Calculated properties

compound; space group; method; remark; formation enthalpy [eV per atom]
Ti4NO; P2/m; HSE06; -; -1.67
AuYSrSe3; #63; WC; doubtful: it includes the strain energy of another functional's geometry; -1.50
Cu2LiSi; #225; AM05; -; -0.25
WTa5; #123; RPA@r2SCAN; -; -0.02
K2CuBr; Cmcm; r2SCAN; -; -0.82
Al2Fe5; #166; RPA@PBEsol; doubtful: it includes the strain energy of another functional's geometry; -0.16
HfPt3Zr4N2; Fmmm; rev-vdW-DF2; doubtful: it includes the strain energy of another functional's geometry; -0.57
Al2RbKTe4; #10; PBEsol; -; -0.71
ZnCu2I4; #121; PBEsol; -; -0.49
W2CuPt; P4/mmm; HSE06; -; 0.18
NiRh2ScB; #123; PET-OMat-S (machine-learned potential); -; -0.70
Zr2ZnAl; Pmmm; PBEsol; -; -0.37
SrTiIrGa; F-43m; vdW-DF3-opt1; -; -0.18
Ag4Mg2Ca; #139; LDA; -; -0.27
BeZn7S5Se3; P3m1; AM05; doubtful: it includes the strain energy of another functional's geometry; -0.72
PbZn2BeTe4; #111; TM; -; -0.14